Computed values

## C20H22CuN4O8 (P-1, #2)
r2SCAN+rVV10 results
computed bandgap: 1.70 eV

## AgVI4 (C2/m)
r2SCAN+U+rVV10 results
saturation magnetization: 0.12 T
spin polarisation at the Fermi level: 94 %